Computed values

transition-state theory on ωB97M-V//r2SCAN+rVV10 gives the reaction [C5H7O2]* + HfCp(OMe)3 → OMe* + [C5H7O2]Hf(C5H5)(OMe)2 (HfCp(OMe)3 = (cyclopentadienyl)trimethoxohafnium) at a full inhibitor layer of acetylacetone (enol) (bound by Hacac + NH2* → C5H7O2* + NH3; 3.4 per nm²) on amorphous Si3N4 with 4.3 NH2 and 4.3 NH per 100 Å² of surface (1.16 nm² cell, gas at 10 Pa) (remark: not checked against measurements; from a constrained structure, not a true saddle; its edge-sharing tetrahedra may be unusually reactive; one patch of a glass that a learned potential made; the final products' energy is unknown; the slab has a lower form; with estimated vibrations) a log10(net TOF / s⁻¹) at 150 °C, without competing reactions of -45.8, a log10(net TOF / s⁻¹) at 250 °C, without competing reactions of -38.1 and a log10(net TOF / s⁻¹) at 350 °C, without competing reactions of -32.9.
transition-state theory on r2SCAN+rVV10 predicts that the reaction Ru(dmbd)(CO)3 → Ru(dmbd)(CO)2* + CO* (Ru(dmbd)(CO)3 = tricarbonyl(2,3-dimethylbutadiene)ruthenium) at a full inhibitor layer of aniline (bound by aniline → C6H6N* + ½ H2; 1.9 per nm²) on bare Ru(0001) (1.57 nm² cell, gas at 10 Pa) (remark: not checked against measurements; from a constrained structure, not a true saddle; the rate leaves out the wait in a deeper state, so may be far too fast; the top may be a constrained point on the way into the layer; with estimated vibrations) has a log10(net TOF / s⁻¹) at 150 °C, without competing reactions of 2.5, a log10(net TOF / s⁻¹) at 250 °C, without competing reactions of 1.5 and a log10(net TOF / s⁻¹) at 350 °C, without competing reactions of 0.9.
transition-state theory on r2SCAN+rVV10 predicts that the reaction Mo(PhEt)2 → Mo(PhEt)* + PhEt (Mo(PhEt)2 = bis(ethylbenzene)molybdenum) on methyl-terminated amorphous SiO2 with residual OH (2.8 Si-CH3 and 1.4 OH per nm²), a model of SiOCH (1.45 nm² cell, gas at 10 Pa) (remark: this method missed its lab check on sticking probabilities; a higher saddle may lie on the way; a lower path may exist; an approximate top, which may be no true saddle; one patch of a glass that a learned potential made; the saddle covers only part of the step; the saddle may be that of another motion; the slab may have a lower form; with estimated vibrations) has a log10(net TOF / s⁻¹) at 150 °C, without competing reactions of -24.8, a log10(net TOF / s⁻¹) at 250 °C, without competing reactions of -19.8, a log10(net TOF / s⁻¹) at 350 °C, without competing reactions of -16.4 and a log10(net TOF / s⁻¹) at 450 °C, without competing reactions of -14.0.
transition-state theory on ωB97M-V//r2SCAN+rVV10 predicts that the reaction phenol → OPh* + H* (by O-H scission) on amorphous Al2O3 surface bearing 7.2 OH groups per nm² (1.11 nm² cell, gas at 10 Pa) (remark: r2SCAN+rVV10 missed its lab check on sticking probabilities; a lower path may exist; includes a surface proton's move; one patch of a glass that a learned potential made; the product can fall back, so it assumes a further step that takes 1 s; the slab has a lower form; with estimated vibrations) has a log10(net TOF / s⁻¹) at 150 °C, without competing reactions of -0.6, a log10(net TOF / s⁻¹) at 250 °C, without competing reactions of -2.6, a log10(net TOF / s⁻¹) at 350 °C, without competing reactions of -4.5 and a log10(net TOF / s⁻¹) at 450 °C, without competing reactions of -5.8.
transition-state theory on r2SCAN+rVV10 predicts that the reaction Hf(NMe2)4 → C8H23HfN4* + H* (by C-H scission; Hf(NMe2)4 = tetrakis(dimethylamido)hafnium) at a full inhibitor layer of acetic acid (bound by AcOH → C2H3O2* + ½ H2; 7.4 per nm²) on bare W(110) (1.48 nm² cell, gas at 10 Pa) (remark: not checked against measurements; assumes that the H is carried off; the inhibitors move aside, over an unknown barrier; with estimated vibrations) has a log10(net TOF / s⁻¹) at 150 °C, without competing reactions of -29.6, a log10(net TOF / s⁻¹) at 250 °C, without competing reactions of -25.3 and a log10(net TOF / s⁻¹) at 350 °C, without competing reactions of -22.3.
transition-state theory on HSE06-D3(BJ)//r2SCAN+rVV10 gives the reaction O-H* + HfCp(NMe2)3 → O-Hf(C5H5)(NMe2)2* + HNMe2 (HfCp(NMe2)3 = (cyclopentadienyl)tris(dimethylamido)hafnium) at a full inhibitor layer of bis(dimethylamino)dimethylsilane (bound by SiMe2(NMe2)2 + H* → SiC4H12N* + C2H7N; 1.7 per nm²) on amorphous HfO2 surface bearing 6.7 OH groups per nm² (1.19 nm² cell, gas at 10 Pa) (remark: not checked against measurements; a product has no bond to the surface, and might desorb; a surface atom is drawn up, over an unknown barrier; one patch of a glass that a learned potential made; with estimated vibrations) a log10(net TOF / s⁻¹) at 150 °C, without competing reactions of -20.5, a log10(net TOF / s⁻¹) at 250 °C, without competing reactions of -17.9 and a log10(net TOF / s⁻¹) at 350 °C, without competing reactions of -16.2.